We ran PBE on Zr3Co2Ni2Si5 (Pmm2) and found that its unit cell dimension a is 4.023 angstrom, its b is 4.024 angstrom and its unit cell dimension c is 11.67 angstrom.
We ran PBE+D3(BJ) on Ge_{Ga} (site 2 of 8) in Ga8Te2Se3S3 (P3m1) (1 in 24) and found that its unit cell dimension a is 3.793 angstrom, its unit cell dimension c is 31.73 angstrom, its avg. dopant–NN distance (4 neighbors) is 2.628 angstrom and its ΔV_atom/V_atom is 0.194 %.